Computed values

crystal  symmetry  system  functional  remark  result  observed
TiWO5 (titanium tungsten oxide)  Pmn2_1, #31  (100) surface plane, slab thickness = 5.7 Å  DFT (PBE)  -  electron affinity χ 5.17 eV  -
MnBi2Te4 (manganese bismuth telluride)  R-3m, #166  sheet, 1 monolayer  PBE+D3(BJ)  -  electron affinity χ 4.07 eV  -
MgPd5P (magnesium palladium phosphide)  P4/mmm, #123  lithium replacing magnesium (Li_{Mg}), on 1 of 4 sublattice sites  DFT (LDA)  doubtful: it includes the strain energy of another functional's geometry  energy of substitution 1.29 eV  -
W3MoSSe7  P3m1, #156  bromine replacing selenium (Br_{Se}) (site 7 of 7), on 1 of 28 sublattice sites  PBE+D3(BJ)  -  calculated max. energy gap near EF 0.551 eV; calculated electronic gap between occupied and empty levels 0.000 eV  -
Mg2ZnO3  C2/m  (010) surface, 13.6 Å film  DFT (PBE)  -  electron affinity χ 3.56 eV  -
MnVO4 (manganese vanadium oxide)  Cmmm, #65  (100) surface plane, slab thickness = 9.5 Å  DFT (PBE)  -  average nearest-neighbor distance ⟨dNN⟩ 1.850 Å; z_max − z_min of the slab's atomic positions 8.835 Å; min. internuclear distance 1.722 Å  -
MgGeAsP  I212121  -  PBE+D3(BJ)  -  calculated band gap Eg 1.05 eV  -
alpha-Al2O3  R-3c, #167  (0001) surface plane, slab thickness = 4.4 Å  DFT (PBE)  -  calculated band gap Eg 3.36 eV  bulk Al2O3 (α, R-3c): band gap = 8.8 eV (300 K)
hexagonal LaCl3  -  neutral missing lanthanum atom (v_{La}), La-rich environment, 24 atoms per supercell  DFT (PBE)  doubtful: it includes the strain energy of another functional's geometry  E_f 12.50 eV  -
WS2  -  P substituting for S in a sheet, 1 in 24  HSEsol  doubtful: the step to a band edge, which was taken from another method's bands, may not hold here  electron affinity χ 5.86 eV  -
intermetallic Ta2WRu  P4/mmm, #123  -  DFT (r2SCAN)  -  DOS near EF (about ±0.4 eV) 0.463 states/eV per atom  -
InGaS2 (indium gallium sulfide)  R3m, #160  sheet, 1 monolayer  vdW-DF  -  formation energy per atom -0.64 eV per atom  -
GeSiO4  Pmn2_1, #31  (100) surface plane, slab thickness = 7.0 Å  PBE+D3(BJ)  -  ionization energy 6.97 eV  -
In2GaAlN4 (indium gallium aluminum nitride)  I-4, #82  silicon replacing gallium (Si_{Ga}), on 1 of 4 sublattice sites  DFT (PBEsol)  doubtful  calculated max. energy gap near EF 0.908 eV  -
BiSb3SeTe5  Cm, #8  sheet, 2-layer  r2SCAN+rVV10  -  electron affinity χ 4.37 eV  -
HfWO5  Pm  -  DFT (PBEsol)  doubtful: the average over energy may be far from the value at the Fermi level itself, and can even change the other way  DOS near EF (about ±0.4 eV) 0.025 states/eV per atom  -
baddeleyite-type TiO2  P2_1/c, #14  (001) surface plane, slab thickness = 9.9 Å  PBEsol+U  doubtful: it includes the strain energy of another functional's geometry  specific surface energy 1.02 J/m^2  TiO2 (rutile, P42/mnm): mean surface energy = 2.2 J/m² (anhydrous surface)
GaAs  Cmc21  neutral H interstitial, under +1% of biaxial strain in the (10-10) plane, 32-atom cell  DFT (PBEsol)  -  largest displacement of a host atom 0.504 Å  -
CaF2-type NiSi2  -  cobalt replacing nickel (Co_{Ni}), on 1 of 8 sublattice sites  DFT (PBEsol)  -  DOS near EF (about ±0.4 eV) 0.243 states/eV per atom  -
W2MoSi6 (tungsten molybdenum silicide)  C2/m, #12  (100) surface plane, slab thickness = 11.8 Å  PET-MAD-S 1.6 (machine-learned potential)  -  specific surface energy 2.17 J/m^2  -
Sc4AlN5 (scandium aluminum nitride)  C2/m, #12  -  DFT (PBE)  doubtful: the gap is so narrow that the bands may be inverted  CBM effective mass 0.26 m₀  -
Al5BN4P2  P3m1, #156  sulfur replacing phosphorus (S_{P}) (3-fold site), on 1 of 8 sublattice sites  DFT (LDA)  -  energy of substitution 0.75 eV  -
intermetallic Mg3La3Tl2Ga  P-6, #174  -  WC  -  DOS near EF (about ±0.4 eV) 0.503 states/eV per atom  -
CdTeMoO6  P-42_1m, #113  sheet, 2-layer  PBE0@PBE  -  calculated band gap Eg 5.21 eV  bulk CdTeMoO6 (tetragonal, P-421m): band gap = 3.59 eV
ZnCdIn4S8  I-4m2  Sn substituting for In, 1 in 8  DFT (PBEsol)  -  calculated max. energy gap near EF 0.711 eV; calculated electronic gap between occupied and empty levels 0.000 eV  -
intermetallic Fe2CoNi  P4/mmm, #123  (110) surface plane, slab thickness = 3.4 Å  DFT (PBE)  -  calculated band gap Eg 0.00 eV  -
intermetallic Ag2CuSn  P2_1/m, #11  (010) surface plane, slab thickness = 9.1 Å  DFT (PBEsol)  -  E_vac − EF 4.60 eV  -
Ti3CN2  C2/m, #12  (100) surface plane, slab thickness = 4.5 Å  DFT (LDA)  doubtful: it includes the strain energy of another functional's geometry  specific surface energy 3.97 J/m^2  -
InSbTe3  R3m  sheet, 3 layers  revPBE+D3(BJ)  doubtful  E_vac − EF 5.03 eV  -
ScIn2AlO6 (scandium indium aluminum oxide)  R3, #146  -  MACE-MPA-0+D3(BJ) (machine-learned potential)  -  Voigt–Reuss–Hill shear modulus 81.11 GPa; Young's modulus (Voigt–Reuss–Hill average) 211.0 GPa; elastic stiffness constant C11 313.7 GPa; elastic stiffness constant C12 144.8 GPa; elastic stiffness constant C13 109.1 GPa; elastic stiffness constant C33 250.9 GPa  -
Zr4TiN5 (zirconium titanium nitride)  R-3m, #166  -  DFT (PBEsol)  -  DOS near EF (about ±0.4 eV) 0.342 states/eV per atom  -
Si4Ge3C  P-43m  -  DFT (PBEsol)  -  DOS near EF (about ±0.4 eV) 0.112 states/eV per atom  -